Compound, Space group, Functional, ΔH_mix relative to Ga2AlSb3 (Cm) and Ga2AlAs3 (Cm) [meV/atom]
Ga4Al2SbAs5, Cm, PBEsol, 15.07